Computed values

Cr₂InTlO₈ (C2/m, No. 12)
functional: DFT-r2SCAN
me* along a: 2.1 m₀
conduction-band effective mass along b: 2.5 m₀
effective electron mass along c*: 6.8 m₀

In₉Au₂Y₃ (Immm, No. 71)
functional: DFT-r2SCAN
volume per atom: 24.1 Å³ per atom